HSE06 on r2SCAN geometries gives a Zn atom (neighbours O at 1.96, 1.99 and 1.99 Å; H at 1.65 Å; nearest metal Zn at 2.81 Å; 1.65 Å from the defect) at an O vacancy holding two H (charge +2; as one H on metal and a hydroxyl; the missing O was bonded to 1 Ga and 3 Zn; nearest metals Zn at 1.9 Å, Zn at 2.0 Å, Zn at 2.3 Å, Ga at 3.1 Å and Zn at 3.4 Å) in amorphous In-Ga-Zn oxide (In:Ga:Zn = 2:1:3) (remark: such values missed their lab check; a learned potential made the glass; the sign means little, as η is near 1) a ⁶⁷Zn quadrupole coupling constant (C_Q) of -10.0 MHz and an electric field gradient asymmetry parameter of 0.95.

LAK on r2SCAN geometries predicts that a Zn atom (bonded to 5 O at 1.99 to 2.21 Å) in amorphous InGaZnO_x (In/Ga/Zn molar ratio 3/2/1) (defect-free, melt-quenched sample 8) (remark: such values missed their lab check; a learned potential made the glass) has a ⁶⁷Zn quadrupole coupling constant (C_Q) of 11.1 MHz.

LAK on r2SCAN geometries gives a Zn atom (bonded to 4 O; 2.68 Å from the defect) at an O vacancy holding one H (charge +1; as H on metal; the missing O was bonded to 1 In, 1 Ga and 1 Zn; nearest metals Ga at 1.9 Å, Zn at 2.2 Å, Zn at 2.7 Å, In at 3.0 Å and Ga at 3.7 Å) in amorphous InGaZnO_x (In/Ga/Zn molar ratio 2/1/2) (remark: such values missed their lab check; a learned potential made the glass) a ⁶⁷Zn quadrupole coupling constant (C_Q) of 21.2 MHz.

HSE06 on r2SCAN geometries predicts that a Zn atom (bonded to 4 O; 2.62 Å from the defect) at interstitial H (charge -1; as H on metal; nearest metals Zn at 1.7 Å, In at 1.9 Å, Zn at 2.6 Å, In at 3.2 Å and In at 3.3 Å) in amorphous In-Ga-Zn oxide (In:Ga:Zn = 5:1:3) (remark: such values missed their lab check; a learned potential made the glass; usually not the lowest form at this charge; includes a lasting rearrangement of the glass) has a ⁶⁷Zn quadrupole coupling constant (C_Q) of -14.6 MHz.

r2SCAN gives a Zn atom (bonded to 4 O; 2.98 Å from the defect) at interstitial H (charge -1; as a hydroxyl; nearest metals Ga at 2.5 Å, Zn at 2.6 Å, Zn at 2.6 Å, Zn at 2.9 Å and Ga at 2.9 Å) in amorphous InGaZnO_x (In/Ga/Zn molar ratio 1/1/4) (remark: such values missed their lab check; a learned potential made the glass; it may ionize in a larger cell; metals trap two of the electrons, and in HSE06 such forms are almost never as stable as charge +1) a ⁶⁷Zn quadrupole coupling constant (C_Q) of 15.3 MHz and an electric field gradient asymmetry parameter of 0.71.

r2SCAN predicts that a Zn atom (bonded to 4 O; 3.57 Å from the defect) at an O vacancy holding two H (charge 0; as one H on metal and a hydroxyl; the missing O was bonded to 2 In and 1 Ga; nearest metals Ga at 1.9 Å, In at 2.3 Å, In at 2.5 Å, Zn at 3.2 Å and Zn at 3.8 Å) in amorphous InGaZnO_x (In/Ga/Zn molar ratio 5/1/6) (remark: such values missed their lab check; a learned potential made the glass; it may ionize in a larger cell) has a ⁶⁷Zn quadrupole coupling constant (C_Q) of -19.0 MHz and an electric field gradient asymmetry parameter of 0.13.

HSE06 on r2SCAN geometries gives a Zn atom (bonded to 4 O; 2.71 Å from the defect) at interstitial H (charge -1; as a hydroxyl; nearest metals Zn at 2.4 Å, Zn at 2.4 Å, Zn at 2.7 Å, Zn at 2.9 Å and Ga at 3.3 Å) in amorphous Ga-Zn oxide (Ga:Zn = 1:2) (remark: such values missed their lab check; a learned potential made the glass; metals trap two of the electrons, and in HSE06 such forms are almost never as stable as charge +1; includes a lasting rearrangement of the glass) a ⁶⁷Zn quadrupole coupling constant (C_Q) of 27.9 MHz.

LAK on r2SCAN geometries gives a Zn atom (bonded to 4 O at 1.93 to 1.99 Å) in amorphous oxide of Ga and Zn in the atomic ratio 2:1 (defect-free, melt-quenched sample 8) (remark: such values missed their lab check; a learned potential made the glass; the sign means little, as η is near 1) a ⁶⁷Zn quadrupole coupling constant (C_Q) of -11.2 MHz.